Calculated properties

## fragmentation Ta(CH$_{3}$OH)(CH$_{3}$O)$_{2}$N(a) → Ta(CH$_{3}$O)$_{2}$N(a) + CH$_{3}$OH(a) on (10-11)-oriented ε-TaN with nitrogen termination
optB88-vdW//rev-vdW-DF2 results
remark: this method puts whole depositions too far uphill
reaction energy E$_{rxn}$, non-interacting separate adsorbates: -0.64 eV

## zinc-blende GaAs (F-43m), Ga on As's site next to O on As's site, charge 0, spin 1/2, about C1 symmetry, nucleus: As with 4 Ga at 2.44 to 2.60 Å, 3.8 Å from the atom with the most spin
HSE06 results
remark: the isotropic part lacks core polarization; in a test radical the isotropic part was over 25% off the all-electron value
arsenic-75 hyperfine tensor eigenvalue with the smallest absolute value: 36.0 MHz
⁷⁵As A-tensor principal value (second largest in magnitude): 37.5 MHz
⁷⁵As principal hyperfine coupling constant of largest magnitude: 63.4 MHz

## B on Si's site near the interface of pseudomorphic Si0.75Ge0.25 on Si(001), 2.1 Å into the Si$_{0.75}$Ge$_{0.25}$ from interface 1, site bonded to 4 Si
TASK results
remark: one site in one model; shallow levels aren't counted
equilibrium defect charge state across the full band gap of Si$_{0.75}$Ge$_{0.25}$: -1 e

## chlorinated α-phase Al$_{2}$O$_{3}$(0001) bearing 5.1 terminal chlorine (Cl) and 5.1 bridging OH groups per nm², N atom (in C6H18N3Zr; bonded to 2 C and Zr, and to Al of the surface) of the adsorbed product of the step O-H* + Zr(NMe2)4 → O-Zr(NMe2)3* + HNMe2, surface coverage 0.73 nm⁻²
PBEsol ΔSCF on r2SCAN+rVV10 geometries results
remark: not checked against measurements; the product may have lower forms
N 1s core-electron binding energy shift (ΔCEBE) from N attached to 2 C and one Zr in gaseous Zr(N(CH3)2)4: 2.81 eV

## ZrO$_{2}$:(Mg,Ta) in the polar Pca2₁ phase, on 6.25% and 12.5% of cation sites respectively, zero stress, one Zr$_{26}$Ta$_{4}$Mg$_{2}$O$_{64}$ special quasirandom structure (SQS)
LDA results
remark: not checked against measurements
mean optical dielectric constant: 5.50

## wurtzite GaN, Pt substituting for Ga, charge +1, spin 1, about Cs symmetry, nucleus: Ga with 4 N at 1.93 to 1.99 Å, 3.16 Å from the atom with the most spin, mean of 2 alike
HSE06 results
remark: the ground state is unsure; the isotropic part lacks core polarization
⁶⁹Ga A-tensor eigenvalue of least magnitude: -9.86 MHz
intermediate-magnitude principal value of the ⁶⁹Ga hyperfine tensor: -10.9 MHz
⁶⁹Ga principal hyperfine coupling constant (largest in magnitude): -11.7 MHz

## GeAsSe (Pnna), interstitial B atom
DD-RSH-CAM results
shortest B–As bond length, q = 0: 2.05 Å
shortest B–As bond length, q = -3: 2.07 Å

## the transition state of the gas-phase protolysis SiH3N(CH3)2 + H2O2 → SiH3OOH + HN(CH3)2, singlet path
ωB97X-D3(BJ) results
absolute frequency of the imaginary mode: 980 cm-1
Σq_Hirshfeld (atoms of reactant 1): 0.17 e

## monoclinic ZrO$_{2}$, Ru substituting for Zr, charge -1, spin 1/2, about C1 symmetry, nucleus: Ru with 6 O at 1.99 to 2.23 Å, part of the defect and with the most spin
r2SCAN on HSE06 geometries results
atomic spin population (Voronoi partitioning): 0.847 electrons

## HfZrO$_{4}$ (Pc), pair made of Mg substituting for Hf and Ta substituting for Hf, polar orthorhombic phase, Hf and Zr in alternate (001) planes, charge -2, spin 1/2, about C1 symmetry, nucleus: Mg with 6 O at 2.07 to 2.30 Å, part of the defect, 3.59 Å from the atom with the most spin
PBEsol on HSE06 geometries results
atomic spin population (Voronoi partitioning): 0.000 electrons

## Si-C bond rupture in the Si(OH)$_{3}$-CH$_{2}$F model cluster by acid hydrolysis with H$_{3}$O⁺(aq), representing a pristine or plasma-processed low-k film, 3 additional explicit water molecules, 1 M etchant, associative pathway, not the lowest path found
LC-ωPBE-D3(BJ)/SMD//B3LYP-D4 results
remark: this method missed its lab check; probably too high, as the hydronium must stay beside the bond
ΔG‡ at 25 °C (maximum rise in G from the reactants or any prior minimum): 198.5 kJ mol⁻¹

## BN (F-43m), pair made of Be substituting for B and S substituting for N, charge 0, atom: Be with 3 N at 1.61 Å and 1 S at 1.85 Å, part of the defect
r2SCAN ΔSCF results
remark: such values missed their lab check, which had only other elements; functionals differ on Be's initial-state shifts
initial-state contribution to the Be 1s core-level shift relative to substitutional Be on the B site in charge state -1: 0.98 eV
final-state contribution to the Be 1s core-level shift relative to Be on the B site in charge state -1: -0.17 eV

## HfO$_{2}$(-111) (monoclinic, hydroxylated, terminal OH 2.3/nm², bridging OH 2.3/nm²), band of the symmetric C-H stretch of CH2 bonded to two C (mixed with the symmetric C-H stretch of CH3 bonded to C; one mode per cell) at the reacting site after the step O-H* + Si(nPr)Cl3 → O-Si(nPr)Cl2* + HCl, cell area 1.3 nm²
PBEsol results
remark: the product may have lower forms
mean internuclear distance r of the bonds taking part in the stretch: 1.106 Å

## thermal ALD of nickel on a Ni(111) surface from Ni(tmeda)Cl$_{2}$ (tmeda = N,N,N',N'-tetramethylethylenediamine) followed by HCHO, doses: 10 Pa for 2 s then 100 Pa for 10 s, with 5 s purges, tmeda: tetramethylethylenediamine
a mean-field microkinetic model on rev-vdW-DF2 (worse than guessing on published processes) results
remark: this model missed its lab check; may miss an oxide, with no Hubbard U; the model has no sink for the precursor's carbon, so any that stays limits growth; no sign that the precursor is stable; the film may be impure
upper temperature limit of the ALD window (scanned from 50 to 400 °C): 375 °C

## substitutional Zr on the Nb site in amorphous Ni$_{60}$Nb$_{40}$, averaged over sites
RPBE on r2SCAN geometries results
remark: the same calculation in r2SCAN missed its lab check; a learned potential made the glass; only 2 sites gave a value; sites were chosen for an easy hop of the host's atom
activation energy offset from niobium self-diffusion by vacancy hopping (migration energy difference minus vacancy binding energy): -0.58 eV

## diamond cubic Si (Fd-3m), Ag on Si's site next to interstitial H, in its lowest form at each charge
r²SCAN results
lowest principal value of the defect elastic dipole, q = +1, Fermi energy at the valence-band maximum (expansion positive): -2.1 eV
elastic dipole P$_{mid}$ (intermediate eigenvalue, positive for outward expansion of the crystal), charge +1, E$_{F}$ = VBM: 5.0 eV
largest principal value of the elastic dipole tensor in charge state +1 with the Fermi level at the VBM (positive for lattice expansion): 13.8 eV